Computed values

- MoSi2 [P6222], (10-11) surface, C40 structure, 17.0 Å slab, relaxed in the 1×1 cell, a cut that shares one atomic plane's atoms between the two sides, with Si outermost on both sides, for the Si atom 1.02 Å below the outermost atom: r2SCAN (remark: r2SCAN probably overstates the clean faces' magnetism; treated as a metal, though r2SCAN gives it a small gap) z − z_bulk (z along the outward surface normal) -0.01 Å, magnitude of the lateral shift from the unrelaxed bulk position 0.11 Å, Bader charge -0.14 e, nearest-neighbor Si-Si distance 2.508 Å